Calculated properties

r2SCAN meta-GGA predicts that Al₃ReTm₂ in P6₃/mmc has a mass density of 8.90 g/cm3, an E_compound − E_competing phases of -21 meV atom⁻¹ and a DOS at E_F of 0.45 per eV per atom.
r2SCAN meta-GGA predicts that TaTi₃O₈ in P4̄m2 (remark: the magnetic order is undecided) has a max. atomic moment of 0.20 Bohr magnetons, a net magnetization of 0.03 T, a modulus of the electron spin polarization P(E_F) of 38 % and an energetic preference for ferromagnetism over the lowest-lying alternative ordering of 0.0 meV per magnetic atom.